- GdMn2O5 in Pbam, at 600 K: r2SCAN+U lattice thermal conductivity (a) 4.3 W/(m K), lattice thermal conductivity (b) 5.5 W/(m K), lattice thermal conductivity (c) 6.5 W/(m K)
- monoclinic lithium silver ruthenium oxide (LiAg$_3$Ru$_2$O$_6$) in C2/m, at 600 K: r2SCAN lattice thermal conductivity 4.1 W/(m K), isotopically pure lattice thermal conductivity 4.1 W/(m K), lattice thermal conductivity in 100 nm grains 3.1 W/(m K), lattice thermal diffusivity 1.3 mm²/s, isochoric heat capacity 3.18 MJ/(m³ K), heat capacity weighted anharmonic linewidth percent of frequency 5.6
- triclinic FeMgP$_2$O$_7$ in P-1, at 600 K: r2SCAN+U lattice thermal conductivity 2.8 W/(m K), isotopically pure lattice thermal conductivity 2.9 W/(m K), lattice thermal conductivity in 100 nm grains 2.4 W/(m K), lattice thermal diffusivity 0.92 mm²/s, isochoric heat capacity 3.09 MJ/(m³ K), heat capacity weighted anharmonic linewidth percent of frequency 4.0
- rhombohedral strontium terbium rhodium oxide (Sr$_3$TbRhO$_6$) in R-3c, at 300 K: r2SCAN lattice thermal conductivity 5.3 W/(m K), isotopically pure lattice thermal conductivity 5.3 W/(m K), lattice thermal conductivity in 100 nm grains 3.8 W/(m K), lattice thermal diffusivity 2.2 mm²/s, isochoric heat capacity 2.42 MJ/(m³ K), heat capacity weighted anharmonic linewidth percent of frequency 1.8
- triclinic yttrium bismuth oxide (Y$_3$BiO$_7$) in P-1, at 300 K: r2SCAN lattice thermal conductivity 3.2 W/(m K), isotopically pure lattice thermal conductivity 3.2 W/(m K), lattice thermal conductivity in 100 nm grains 2.3 W/(m K), lattice thermal diffusivity 1.3 mm²/s, isochoric heat capacity 2.41 MJ/(m³ K), heat capacity weighted anharmonic linewidth percent of frequency 3.4
- Ba2NiZrS5 in Cmc21, at 300 K: r2SCAN+rVV10 lattice thermal conductivity (a) 3.6 W/(m K), lattice thermal conductivity (b) 0.99 W/(m K), lattice thermal conductivity (c) 1.2 W/(m K)
- triclinic ZrCaGeO$_5$ in P-1, at 600 K: r2SCAN lattice thermal conductivity 1.9 W/(m K), isotopically pure lattice thermal conductivity 1.9 W/(m K), lattice thermal conductivity in 100 nm grains 1.8 W/(m K), lattice thermal diffusivity 0.65 mm²/s, isochoric heat capacity 2.87 MJ/(m³ K), heat capacity weighted anharmonic linewidth percent of frequency 7.6
- Ba2Ag2AsP in P-6m2, at 300 K: r2SCAN+rVV10 lattice thermal conductivity 3.1 W/(m K), isotopically pure lattice thermal conductivity 3.1 W/(m K), lattice thermal conductivity in 100 nm grains 2.3 W/(m K), lattice thermal diffusivity 2.0 mm²/s, isochoric heat capacity 1.51 MJ/(m³ K), heat capacity weighted anharmonic linewidth percent of frequency 1.6